{"compound": "Sb4O4SeS", "space_group": "Pm", "method": "MACE-MPA-0+D3(BJ) (machine-learned potential)", "remark": "doubtful: the cell and its end members may not have kept one structure", "ΔE_mix vs. P21/m Sb2O2S and P21/m Sb2O2Se [meV atom⁻¹]": 3.875}